| Crystal | Space group | Method | Remark | Result |
|---|---|---|---|---|
| lead indium neptunium chloride (Pb₂InNpCl₈) | P2/m, no. 10 | r2SCAN+rVV10 | - | hole mass 3° off [101] 5.4 m_e; effective hole mass mh parallel to [101̄] 47 m_e |
| PtC₄O₂N₂H₁₀Cl₂ | P1̄, no. 2 | r2SCAN+rVV10 | - | incompressibility 15 GPa |
| Cs3Au3Tl | C2/m | r2SCAN | - | EFG tensor eigenvalue Vzz for Tl 17.5 ×10²¹ V/m²; EFG asymmetry parameter η at the Tl site 0.26 |
| intermetallic Sc₄RhPd₂Ag | R3̄m, no. 166 | r2SCAN | - | Sc 3d partial density of states at the Fermi level per eV per Sc atom 0.58; Rh 4d partial density of states at the Fermi level per eV per Rh atom 0.25; Pd 4d partial density of states at the Fermi level per eV per Pd atom 0.19; Ag 4d partial density of states at the Fermi level per eV per Ag atom 0.054 |
| intermetallic CaY₄In₅ | P4/mmm, no. 123 | r2SCAN | - | R(450 nm) 63 %; R(550 nm) 60 %; R(633 nm) 60 %; R(650 nm) 60 % |
| yttrium silver oxide (YAg₂O₄) | C2/c, no. 15 | r2SCAN shifted to the HSE06 gap | - | RI at 589 nm (66° from the c axis) 1.52; refractive index at 589 nm in a direction 23° from the a axis 2.58; real part of the refractive index for E ∥ b at 589 nm 2.95 |
| cubic Laves phase NdIr₂ | - | r2SCAN | metallic, and in good metals electrons carry most of the heat | bulk-to-shear modulus ratio 2.44; speed of longitudinal sound waves 4.44 km s⁻¹; speed of sound (transverse waves) 2.29 km s⁻¹; Debye-averaged speed of sound 2.56 km s⁻¹; Debye temperature (ΘD) 287 K; κph,min 0.71 W/(m·K) |
| Rb3TiOF5 | I4mm | r2SCAN with spin–orbit coupling | - | VB spin splitting 0.00 meV; spin-orbit-induced spin splitting in the conduction band 0.00 meV |